First-principles data

| compound | case | method | remark | result |
|---|---|---|---|---|
| reaction SiCl2I2* → SiCl2I* + I* on Si-terminated ZrSi2(021) (axes c < a < b) | - | RPBE//rev-vdW-DF2 | the saddle is mainly another motion than the bond's breaking; the reactant is unbound in this method, so this means little; the top lies below the separated reactants or products | activation barrier from the adsorbed reactant -0.19 eV |
| bare Mo(110) slab | C atom (bonded to O and Ru, and to 2 Mo of the surface) of intact adsorbed RuCpEt(CO)2, θ = 0.89 nm⁻² | RPBE ΔSCF on r2SCAN+rVV10 geometries | not checked against measurements | core-level C 1s binding-energy shift (relative to C bonded to O and Ru in gaseous RuCpEt(CO)2, after adding the adsorbate-free surface's work function) -3.23 eV |
| gas-phase reaction CoCp(CO)2 + SiCl(OSiH3)3 → CoCl(CO)2 + Si(OSiH3)3(cyclo[CHCHCHCHCH]) | second reactant: a molecular model of a chloride; surface modeled: silica | transition-state theory with Eckart tunneling on PW6B95-D3(BJ)//ωB97X-D3(BJ) | not checked against measurements; needs a change of spin, so may be far slower | log10 of the rate constant in cm³ molecule⁻¹ s⁻¹ (100 °C, triplet path, high-pressure limit) -34.4; log10 of the rate constant in cm³ molecule⁻¹ s⁻¹ (200 °C, triplet path, high-pressure limit) -30.6; log10 of the rate constant in cm³ molecule⁻¹ s⁻¹ (300 °C, triplet path, high-pressure limit) -28.1; log10 of the rate constant in cm³ molecule⁻¹ s⁻¹ (400 °C, triplet path, high-pressure limit) -26.2 |
| amorphous In-Ga-Zn oxide (In:Ga:Zn = 3:1:2) | O atom (neighbours Zn at 1.95 Å (which has 4 O), In at 2.03 Å (5 O), In at 2.09 Å (5 O)), defect-free, quenched sample 4, rearranged to a lower form, 1 eV broadening, energy scale calibrated to ZnO's measured peak | r2SCAN with a full core hole | such values missed their lab check; a learned potential made the glass | onset of the O K-edge absorption (where the cross-section reaches 0.25 Mb) 531.13 eV; centroid of the O K-edge absorption (over 528 to 548 eV) 538.46 eV; peak energy of the O K-edge absorption (1st of 3 peaks) 532.9 eV; peak energy of the O K-edge absorption (2nd of 3 peaks) 535.8 eV; peak energy of the O K-edge absorption (3rd of 3 peaks) 544.7 eV |
| gaseous ReBr5 | name: rhenium pentabromide | binary-encounter-Bethe (BEB) theory on Hartree-Fock orbitals with an ωB97M-V threshold | not checked against measurements; its ionization threshold is unsure; Hartree-Fock's electronic state may differ from DFT's | total electron-impact ionization cross section at 70 eV 23.6 Å²; total electron-impact ionization cross section at 100 eV 22.2 Å²; total electron-impact ionization cross section at 200 eV 16.8 Å²; total electron-impact ionization cross section at 500 eV 9.54 Å²; total electron-impact ionization cross section at 1000 eV 5.70 Å² |
| isolated system of one neutral germanium atom and one neutral bismuth atom | different orbitals for different spins, lowest state found | scalar-relativistic r2SCAN | - | net number of unpaired spins (0.8 Å apart) 1; net number of unpaired spins (0.9 Å apart) 1; net number of unpaired spins (1 Å apart) 1; net number of unpaired spins (1.1 Å apart) 1; net number of unpaired spins (1.2 Å apart) 1; net number of unpaired spins (1.3 Å apart) 1 |
| gas-phase dissociative ionization e⁻ + SiMeF2 → SiMeF + F⁺ + 2 e⁻ | - | ωB97M-V//ωB97X-D3(BJ) | not checked against measurements | thermochemical threshold energy at 0 K 22.45 eV |
| methylated a-SiO2 (SiOCH model, 2.8 Si-CH3/nm², 1.4 OH/nm²) after the reaction O-H* + MoO2Br2 → O-MoO2Br* + HBr | reaction MoO2Br* + H2 → MoHOBr(OH)*, surface cell area 1.45 nm² | optB88-vdW//r2SCAN+rVV10 | not checked against measurements; one patch of a glass that a learned potential made; the slab may have a lower form | activation barrier (from the adsorbed state) 1.73 eV; transition-state energy (relative to the separated reactants) 1.64 eV; reaction energy (from the separated reactants to the adsorbed products) 0.63 eV |
| (100) facet of HfF4 | reaction Hf* + 4 F* + 4 HBr(g) → Hf vacancy + HfBr4(g) + 4 HF(g) at a top Hf atom (originally bonded to 6 F), 1.52 nm² supercell | RPBE//r2SCAN+rVV10 | r2SCAN+rVV10 missed its lab check on which materials etch | overall reaction energy per atom removed 1.74 eV |
| bare RuAl(110) | surface Al atom (bonded to 6 Ru and 2 Al, and to N and Si of the adsorbate; 0.2 Å above the adsorbate-free surface's top heavy atom) beside reacted SiH3(NMe2) (split into C2H7NSi (on Al and Ru) and 2 × H (on Ru)), coverage 1.00 per nm² | PBEsol ΔSCF on r2SCAN+rVV10 geometries | its lab check passed, but had no case like this; its calibration, in a metal, may not carry over; other products may be lower | core-level Al 2p3/2 binding energy (from the Fermi level, calibrated to one measured line) 72.28 eV |
| pristine (100) face of TiN | ordered monolayer of the phosphonic acid C12H11O3P (R-PO(OH)2 → RPO3H* + ½ H2, R = biphenyl-4-yl), areal density 3.2 nm⁻², 2-molecule supercell | rev-vdW-DF2 | this kind of calculation missed its lab check | monolayer thickness (from the uncoated surface's top atom to the molecules', not counting H) 9.9 Å |
| the gas-phase ion-pair formation e⁻ + SiF(OH)3 → SiF(OH)2⁺ + OH⁻ + e⁻ | - | r2SCAN-D4//ωB97X-D3(BJ) | not checked against measurements | thermochemical threshold energy at 0 K 11.58 eV |